Calculated properties

Compound & Space group & Functional & Remark & E$_{mix}$ (ref. Zr$_{2}$Al and Hf$_{2}$Al, both P-62m) [meV/atom] \\
\hline
monoclinic HfZrAl & Pm, #6 & WC & doubtful: it includes the strain energy of another functional's geometry & 9.757 \\